## Ni2RhIr3 (C2/c)
DFT-r2SCAN results
Ni 3d orbital occupancy per atom: 8.8
DOS-weighted average of E − EF over occupied Ni 3d states: -1.98 eV
Rh 4d orbital occupancy per atom: 8.2
DOS-weighted average of E − EF over occupied Rh 4d states: -3.29 eV
Ir 5d orbital occupancy per atom: 7.9
DOS-weighted average of E − EF over occupied Ir 5d states: -3.89 eV

## monoclinic GeO28S8Sr2 (P2_1/c)
DFT-r2SCAN results
O 2p orbital occupancy per atom: 4.8
O 2p-band center vs. VBM (occupied states): -3.33 eV

## monoclinic BaCoMnO5Y (Cm)
r2SCAN+U results
Ba 5p orbital occupancy per atom: 5.9
DOS-weighted average of E − EF over occupied Ba 5p states: -12.13 eV
Y 4d orbital occupancy per atom: 1.2
DOS-weighted average of E − EF over occupied Y 4d states: -4.27 eV
Co 3d orbital occupancy per atom: 7.1
DOS-weighted average of E − EF over occupied Co 3d states: -3.54 eV

## hexagonal barium monoxide (P6_3/mmc)
DFT-r2SCAN results
Ba 5p orbital occupancy per atom: 5.9
Ba 5p-band center vs. VBM (occupied states): -10.94 eV
O 2p orbital occupancy per atom: 5.5
O 2p-band center vs. VBM (occupied states): -0.80 eV